DFT results

1. amorphous SiO2 with 4.1 OH per 100 Å² of surface, (benzene)(1,3-cyclohexadiene)ruthenium adsorbed on a full inhibitor layer of (dimethylamino)trimethylsilane (bound by SiMe3(NMe2) + H* → SiC3H9* + C2H7N; 2.8 per nm²), less one molecule per cell,, lateral cell area 1.45 nm², under 10 Pa of gas: transition-state theory on rev-vdW-DF2//r2SCAN+rVV10 (remark: not checked against measurements; one patch of a glass that a learned potential made; the slab has a lower form; with estimated vibrations) base-10 logarithm of the equilibrium fractional coverage of the intact adsorbate at 250 °C, without reactions -9.2